Simulation summary

tellurium(IV) oxide (C2, No. 5), -3% biaxial strain in the (100) plane | r2SCAN+SOC | energy relative to the unstrained cell: 5.331 meV/atom | mean in-plane stress, positive in tension: -1.785 GPa
rhombohedral arsenic(III) telluride, -4.5% uniaxial strain along [0001] | r2SCAN+D3(BJ) | energy relative to the unstrained cell: 5.464 meV/atom | uniaxial stress, positive in tension: -1.439 GPa
AlCdAsSe (R3m, No. 160), -3% biaxial strain in the (0001) plane | SCAN | energy relative to the unstrained cell: 17.07 meV/atom | mean in-plane stress, positive in tension: -3.717 GPa
ZnAsS3 (C2/m, No. 12), +1.5% biaxial strain in the (001) plane | PBEsol+D3(BJ) | energy relative to the unstrained cell: 3.703 meV/atom | mean in-plane stress, positive in tension: 2.131 GPa
ZnCdSSe (Cm), -1% biaxial strain in the (001) plane | r2SCAN | energy relative to the unstrained cell: 1.273 meV/atom | mean in-plane stress, positive in tension: -0.859 GPa
ZnHg3S2Te2 (Pmm2, No. 25), +1.2% biaxial strain in the (001) plane | PBEsol | energy relative to the unstrained cell: 1.174 meV/atom | mean in-plane stress, positive in tension: 0.557 GPa
AgCa2LiBr6 (R3, No. 146), +4.5% uniaxial strain along [1-100] | r2SCAN | energy relative to the unstrained cell: 4.086 meV/atom | uniaxial stress, positive in tension: 0.996 GPa
VCa5O6 (C2/m, No. 12), +2% uniaxial strain along [010], other dimensions held | MACE-MPA-0 (machine-learned potential) (remark: not the ground state) | energy relative to the unstrained cell: 3.466 meV/atom | uniaxial stress, positive in tension: 4.066 GPa
Cu2ZnSiSe2Te2 (Fmm2), +1% uniaxial strain along [001] | PBEsol | energy relative to the unstrained cell: 0.345 meV/atom | uniaxial stress, positive in tension: 0.480 GPa
SnGeO4 (Pmmm, No. 47), +1.5% uniaxial strain along [100] | MACE-MPA-0 (machine-learned potential) | energy relative to the unstrained cell: 2.194 meV/atom | uniaxial stress, positive in tension: 4.154 GPa
Al3PAs2 (I-4m2, No. 119), +1.6% biaxial strain in the (110) plane, other dimensions held | r2SCAN | energy relative to the unstrained cell: 6.229 meV/atom | mean in-plane stress, positive in tension: 2.752 GPa
CuPt2W (P4/mmm, No. 123), -0.75% biaxial strain in the (100) plane | EAM (force field) | energy relative to the unstrained cell: 1.544 meV/atom | mean in-plane stress, positive in tension: -2.247 GPa
B2AsN (P-4m2, No. 115), +0.5% biaxial strain in the (001) plane | r2SCAN+D3(BJ)-ATM | energy relative to the unstrained cell: 0.674 meV/atom | mean in-plane stress, positive in tension: 2.249 GPa
zinc-blende beryllium selenide (F-43m, No. 216), +2.4% biaxial strain in the (111) plane, other dimensions held | SevenNet-l3i5 (machine-learned potential) | energy relative to the unstrained cell: 11.56 meV/atom | mean in-plane stress, positive in tension: 4.178 GPa
Al4P3As (R3m), -1.5% biaxial strain in the (0001) plane | PBEsol | energy relative to the unstrained cell: 5.534 meV/atom | mean in-plane stress, positive in tension: -2.806 GPa
dicobalt boride (I4/mcm, No. 140), +1.6% biaxial strain in the (001) plane, other dimensions held | MACE-MPA-0 (machine-learned potential) | energy relative to the unstrained cell: 7.490 meV/atom | mean in-plane stress, positive in tension: 8.372 GPa
ZrMgN2 (R-3m, No. 166), +2% biaxial strain in the (0001) plane | r2SCAN | energy relative to the unstrained cell: 14.06 meV/atom | mean in-plane stress, positive in tension: 9.745 GPa
GaY3Se2 (Immm, No. 71), +2% biaxial strain in the (001) plane, other dimensions held | PET-OMAD-S (machine-learned potential) | energy relative to the unstrained cell: 8.926 meV/atom | mean in-plane stress, positive in tension: 2.928 GPa
zinc-blende CdS (F-43m), +1% uniaxial strain along [001], other dimensions held | PBEsol | energy relative to the unstrained cell: 0.414 meV/atom | uniaxial stress, positive in tension: 0.718 GPa
AuLaS2 (P2_1/m, No. 11), +3.6% uniaxial strain along [100] | PBEsol | energy relative to the unstrained cell: 4.926 meV/atom | uniaxial stress, positive in tension: 1.455 GPa
high-pressure clinoenstatite (MgSiO3) (C2/c), -2.25% biaxial strain in the (001) plane, other dimensions held | MS1 | energy relative to the unstrained cell: 10.14 meV/atom | mean in-plane stress, positive in tension: -7.047 GPa
SrCa4O5 (C2/m), +1.6% biaxial strain in the (001) plane | PBEsol | energy relative to the unstrained cell: 5.059 meV/atom | mean in-plane stress, positive in tension: 3.464 GPa
wurtzite-kesterite ZnAg2SiS4, +1.5% biaxial strain in the (010) plane | r2SCAN+D3(BJ)-ATM | energy relative to the unstrained cell: 2.729 meV/atom | mean in-plane stress, positive in tension: 1.425 GPa
brownmillerite In2Sr2O5, +2% uniaxial strain along [001], other dimensions held | PET-OMAD-S (machine-learned potential) | energy relative to the unstrained cell: 3.101 meV/atom | uniaxial stress, positive in tension: 3.186 GPa